Computed values

* PCl4 (space group P1): r2SCAN+D4 formation energy from the elements -0.78 eV per atom
* Ru2BeSi (space group Fm-3m): r2SCAN meta-GGA net spin moment 0.00 μB per atom
* AgBi2O2I3 (space group P4/nmm): r2SCAN+rVV10 net spin moment 0.00 μB per atom
* wurtz-stannite Cu2MnSiSe4: r2SCAN+rVV10 net spin moment 0.00 μB per atom
* Na3Mn2O5 (space group P-1): r2SCAN+U ρ_calc 4.13 g cm⁻³, formation energy with respect to competing phases 45 meV atom⁻¹
* Tl2Pt3S4 (space group P4_2/m): r2SCAN+rVV10 volume per atom 21.9 Å³ per atom
* ZrCoH3 (space group Cmcm): GGA-PBE bulk modulus B_0 151 GPa
* BiZnO2I (space group P4mm): GGA-PBE ρ_calc 6.76 g cm⁻³, formation energy with respect to competing phases 56 meV atom⁻¹, cohesive energy per atom 3.33 eV per atom